## NV defect in diamond (charge state −1, cap and back Ge, 0.57% C-13) with strain components (−2, +2, +2) in percent
VASP (PBE) and PyCCE results
nuclear-spin quantum memories per color center: 0.166
spin dephasing time T2*: 4.23 µs
Hahn-echo T2: 1.69 ms